Calculated properties

| crystal | space group | system | method | remark | result |
|---|---|---|---|---|---|
| Pt$_{4}$B | R-3m | (0001)-oriented surface, slab thickness = 21.0 Å | PBEsol | - | surface energy per unit area 1.49 J/m2 |
| Hf6PdRhCo2Cu2Al6 | P-6 | - | LDA | doubtful: the average over energy may be far from the value at the Fermi level itself, and can even change the other way | electronic density of states near the Fermi level (within about 0.4 eV) 0.415 states/eV per atom |
| Pd$_{2}$NiSn$_{4}$ | R-3m | (10-11)-oriented surface, slab thickness = 7.2 Å | r2SCAN | - | workfunction 4.38 eV |
| Pd4In3Al | P4/mmm | (110) surface, 8.9 Å film | HSE06 | - | electronic density of states near the Fermi level (within about 0.2 eV) 0.315 states/eV per atom |
| BaBi$_{2}$O$_{4}$ | R-3m | free-standing 2D crystal, 3-layer-thick film | TASK | - | VBM depth below vacuum 4.45 eV |
| InSbSSe$_{2}$ | P3m1 | free-standing 2D crystal, 2-layer-thick film | HSEsol | - | calculated band gap 0.69 eV |
| CsLiCdO$_{2}$ | C2/m | - | PBEsol | - | static dielectric constant 11.4 |
| La$_{2}$Ni$_{2}$Au | Cmmm | - | HSE06 | - | electronic density of states near the Fermi level (within about 0.2 eV) 0.603 states/eV per atom |
| W$_{2}$TiMoTe$_{8}$ | P3m1 | Cr-on-W substitution (site 1 of 2), 1 of 6 replaced | r2SCAN | - | electronic density of states near the Fermi level (within about 0.4 eV) 0.220 states/eV per atom; near-E$_{F}$ spin polarization -4.45 %; total spin moment per cell 0.110 μB; maximum local spin moment 2.532 μB |
| Cu$_{2}$CoBr$_{4}$ | I-42m | - | HISS | - | calculated band gap 3.63 eV |
| Ti$_{8}$MnFe$_{5}$Pd$_{2}$ | I4/mmm | - | PBEsol | - | formation enthalpy -0.43 eV per atom |
| Ti$_{2}$NbSn | Ama2 | neutral antisite Sn on the Ti sublattice (site 2 of 2), supercell of 32 atoms | optB88-vdW | - | electronic density of states near the Fermi level (within about 0.4 eV) 1.204 states/eV per atom |